First-principles data

Calculations on an interstitial N atom in Ni20Sn2GeB6 (Fm-3m, cubic) with r²SCAN yield a binding energy of one added N atom of -1.70 eV, a volume that one added N atom takes up of 9.1 Å³ and a change of the cell's net moment with one N atom added of 0.00 μB.
With r²SCAN, we obtain for an interstitial N atom in intermetallic LiY5Al3 (P6_3/mcm, hexagonal) (remark: in a cell of 18 atoms) a binding energy of one added N atom of 3.20 eV and a volume that one added N atom takes up of 2.3 Å³.
Calculations on an interstitial N atom in CrB-type YGe with r²SCAN yield a binding energy of one added N atom of 1.01 eV, a volume that one added N atom takes up of 7.1 Å³ and a change of the cell's net moment with one N atom added of 0.00 μB.
With r²SCAN, we obtain for an interstitial N atom in intermetallic Sc6Pd7Al16 (R3m, rhombohedral) a binding energy of one added N atom of 4.27 eV, a volume that one added N atom takes up of -4.7 Å³ and a change of the cell's net moment with one N atom added of 0.00 μB.